According to r2SCAN with HSE06 band edges, a F_O center in CaO4Zn3 (space group Cm, #8) (Wyckoff 2a (0.57, 0, 0.25), at the chemical potential limit that most favors the defect) has a formation energy with Fermi level in mid gap of -0.51 eV. According to DFT-r2SCAN, CaCrO6Te(0001) surface (space group P-31c, #163) (top layer half a layer of Ca, then 3 O) has a filled surface states above valence top of 0.30 eV and a tensile surface stress averaged over directions of -1.6 N/m. According to DFT-r2SCAN, β-lithium orthotantalate(110) surface (top layer Li2O2, then Li, from the bulk band edges) has an ionization potential of 6.21 eV. At the r2SCAN+U+rVV10 level, Cl9Cr2Cs3(10-11) surface (space group P63/mmc, #194) (top layer Cl, then Cs, from the bulk band edges) shows an ionization potential of 6.56 eV. At the DFT-r2SCAN level, a (0001) slab of ditantalum nitride (Ta2N) (space group P-31m, #162) (top layer 3 Ta, then 2 N) shows a work function of 4.87 eV. At the DFT-r2SCAN level, GaInLa2(100) surface (space group P4/mmm, #123) (top layer half a layer of InGa, then 2 La) shows a work function of 3.54 eV. According to DFT-r2SCAN, Co16Si7Ta6 G phase(110) surface (top layer 2 Co, then 2 Ta and, on the other side, top layer Ta2Co8Si3, then 2 Co) has a mean surface energy of 2.64 J/m² and a mean tensile surface stress averaged over directions of 2.3 N/m. At the DFT-r2SCAN level, the (10-11) surface of C40 TaSi2 (space group P6422) (ending in 2 Si over Si) shows a work function of 5.17 eV. As measured, TaSi2 (P6222) has a work function of 4.71 eV (298 K). According to DFT-HSE06, a F_O center in tritin tetroxide (Sn3O4) (space group P21/c, #14) (atomic position 4e: 0.23, 0.68, 0.5) has a transition level above valence band (+1/-1) of 2.02 eV and a transition level below conduction band (+1/-1) of 0.49 eV. According to DFT-HSE06, Se on I's site in Ba3S4I2 (space group C2/c) has a transition level above valence band (+1/-1) of 0.89 eV and a transition level below conduction band (+1/-1) of 2.36 eV. At the r2SCAN with HSE06 band edges level, a Vac_Sr center in FO5SeSrV (space group Pbca, #61) shows an emission width at 300 K (electron capture at charge -1) of 0.63 eV. According to r2SCAN with HSE06 band edges, interstitial H in Y3Ga5O12 (space group Ia-3d) (in the growth that favours it most) has a formation energy with Fermi level at valence band top (charge +1) of -2.06 eV and a formation energy with Fermi level at valence band top (charge -1) of 6.70 eV. At the r2SCAN+rVV10 level, the (001) surface of PuSb2 (space group Cmce) (ending in Sb over Pu) shows a work function of 4.68 eV. At the r2SCAN+rVV10 with HSE06 band edges level, a F_Se center in S9Sb8Se3 (space group P-1, #2) (2i, frac. coords. 0.27 0.3 0.29, growth conditions minimizing the defect's E_form) shows a formation energy with Fermi level at valence band top (charge +1) of -0.49 eV, a formation energy with Fermi level at valence band top (charge 0) of 1.08 eV and a formation energy with Fermi level at valence band top (charge -1) of 2.04 eV. According to DFT-r2SCAN, the (150) surface of TlFe2S2 (space group Cmcm) (ending in S over TlFe2) has a tensile surface stress averaged over directions of 0.2 N/m. At the r2SCAN with HSE06 band edges level, a Cl_O center in Li5O5Ta (space group C2/m, #12) (on the 4i (0.16, 0, 0.82) site) (remark: further charges may be stable) shows an emission width at 300 K (hole capture at charge 0) of 0.69 eV. According to r2SCAN with HSE06 band edges, a Co_Mg center in Al2MgO6Ti (space group R3, #146) (growth conditions giving the lowest defect formation energy) has a formation energy with Fermi level at valence band top (charge +3) of -3.94 eV, a formation energy with Fermi level at valence band top (charge +2) of -3.52 eV, a formation energy with Fermi level at valence band top (charge +1) of -2.30 eV, a formation energy with Fermi level at valence band top (charge 0) of 0.18 eV and a formation energy with Fermi level at valence band top (charge -1) of 4.78 eV. According to DFT-r2SCAN, O8SiZr3(101) surface (space group I-42m, #121) (top layer O, then Zr and O, from the bulk band edges) has an electron affinity of 1.93 eV. According to r2SCAN+rVV10, Ta2MoSe6 (space group C2/m) has a layer spacing in the crystal of 6.47 Å and a shortest contact between layers of 3.62 Å. According to DFT-r2SCAN, IrNi7(110) surface (space group Fm-3m, #225) (top layer NiIr (out of Ni3Ir), then 4 Ni) has a work function of 4.72 eV. According to DFT-r2SCAN, the (100) surface of Rh2TeO6 (space group P42/mnm) (ending in 3 O over Rh2Te) has a surface energy of 1.52 J/m2. According to DFT-r2SCAN, Al4Ca(112) surface (space group I4/mmm, #139) (top layer Al, then CaAl2) has an outer atoms move out from slab middle (Al) of -0.06 Å. At the DFT-r2SCAN level, a (210) slab of calcium nitride fluoride (Ca2NF) (space group Fd-3m, #227) (top layer Ca, then Ca2N2F2) shows a filled surface states above valence top of 0.20 eV, an empty surface states below conduction bottom of 0.76 eV and a tensile surface stress averaged over directions of -0.1 N/m. According to DFT-r2SCAN, a neutral Mg vacancy in Mg2Al4Si5O18 (space group Cccm) (Mg-rich) has a formation energy of 10.51 eV.